formula, symmetry, system, functional, remark, defect formation energy [eV]
cubic Laves phase HfW2, -, "neutral vacancy on the Hf sublattice (VHf), in the tungsten-rich limit, using a cell of 24 atoms", PET-OMat-S (machine-learned potential), -, 4.94
Mg3GaAlO6, R3m, "neutral vacancy on the O sublattice (VO) (site 3 of 6), 44-atom supercell, elemental reference states", SevenNet-0+D3(BJ) (machine-learned potential), -, 6.14
GeSn3, P2/m, "neutral vacancy on the Ge sublattice (VGe), in the tin-rich limit, using a cell of 32 atoms", DFT-r2SCAN, doubtful: it includes the strain energy of another functional's geometry, 0.93
GaSe, P-6m2, "neutral vacancy on the Ga sublattice (VGa) (site 2 of 2), in the selenium-rich limit, using a cell of 32 atoms", MACE-MPA-0+D3(BJ) (machine-learned potential), -, 1.30
In2GaSbAs2, P3m1, "neutral Sb vacancy (next to 3 Ga and 1 In), 36-atom cell, from the pure elements", DFT-r2SCAN, -, 2.56
Be2Mn, P63/mmc, "neutral vacancy on the Be sublattice (VBe) (site 1 of 2), in the beryllium-rich limit, using a cell of 36 atoms", PET-OMat-S (machine-learned potential), -, 1.95
CsCl-type TiFe, -, "neutral vacancy on the Ti sublattice (VTi), in the titanium-rich limit, using a cell of 32 atoms", DFT-PBE, -, 3.83
Na3LiAl4O8, C2, "neutral vacancy on the O sublattice (VO) (site 3 of 4), 32-atom supercell, elemental reference states", DFT-PBEsol, -, 6.01
GaBS2, P-6m2, "neutral vacancy on the Ga sublattice (VGa), 32-atom supercell, elemental reference states", rev-vdW-DF2, -, 3.10
TaCoSb, F-43m, "neutral Co-on-Ta antisite, 24-atom cell, from the pure elements", BLYP, doubtful: it includes the strain energy of another functional's geometry, -1.40
HfZrTi2O8, Cm, "neutral O vacancy (site 2 of 8), 36-atom cell, from the pure elements", vdW-DF-cx, doubtful: it includes the strain energy of another functional's geometry, 6.04
Ga4AlAs5, I-4, "neutral Al vacancy, 40-atom cell, from the pure elements", AM05, doubtful: it includes the strain energy of another functional's geometry, 3.46